Computed values

Task: estimate the r2SCAN result for the Zr-Au-In compound Zr2AuIn in #47.
Answer: states at the Fermi level 0.53 per eV per atom

Task: estimate the r2SCAN result for NdRh3B in Pm-3m.
Answer: states at the Fermi level 0.55 per eV per atom

Q: What does r²SCAN+rVV10 give for AuSb2 in P-3m1?
A: The states at the Fermi level is 0.50 per eV per atom.

Q: What does r2SCAN give for La2Ni3AuSb4 in P-4m2?
A: The states at the Fermi level is 0.35 per eV per atom.

Q: What does r2SCAN give for hafnium zirconium phosphide (Hf2ZrP) in #63?
A: The states at the Fermi level is 0.61 per eV per atom.

Task: estimate the r2SCAN result for zirconium nickel germanide (ZrNiGe) in #11.
Answer: states at the Fermi level 0.29 per eV per atom

Task: estimate the r2SCAN result for the Hf-Ir-In compound Hf4Ir2In5 in #10.
Answer: states at the Fermi level 0.35 per eV per atom

Task: estimate the r2SCAN result for Ba3LaO4 in C2/m.
Answer: states at the Fermi level 0.23 per eV per atom